First-principles data

crystal	space group	case	theory	result
Mo2AsP	P-6m2	-	HISS	DOS near EF (about ±0.4 eV) 0.332 states/eV per atom
L12 NbRu3	Pm-3m, cubic	Zr on the Ru site (Zr(Ru)), 1-in-24 replacement	DFT (r2SCAN)	DOS near EF (about ±0.4 eV) 1.038 states/eV per atom
MgLa2Zn3Al4	P-4m2	neutral Zn interstitial, 30-atom cell	HSE12s	DOS near EF (about ±0.4 eV) 0.243 states/eV per atom
BaBi4O6Cl2	I4/mmm, tetragonal	Br on the Cl site (Br(Cl)), 1-in-4 replacement	HSE06+D3(BJ)	DOS near EF (about ±0.4 eV) 0.058 states/eV per atom
Nb2Mn3Ge	R-3m, rhombohedral	neutral antisite Ge on the Nb sublattice (Ge(Nb)), 24-atom simulation cell	revTPSS	DOS near EF (about ±0.4 eV) 0.971 states/eV per atom; spin polarisation in the vicinity of the Fermi level 23.16 %; largest atomic spin magnetic moment 1.791 μB
TaZn2Ga4	I4/mmm, tetragonal	-	HISS	DOS near EF (about ±0.4 eV) 0.291 states/eV per atom
La2Zn4Ga3Sn	C222, orthorhombic	Sr on the La site (Sr(La)), 1-in-6 replacement	DFT (r2SCAN)	DOS near EF (about ±0.4 eV) 0.281 states/eV per atom
BaPd3Ga4	P4/mmm, tetragonal	Au on the Pd site (Au(Pd)) (8-fold site), with 16.7% gold	r²SCAN+D3(BJ)-ATM	DOS near EF (about ±0.4 eV) 0.403 states/eV per atom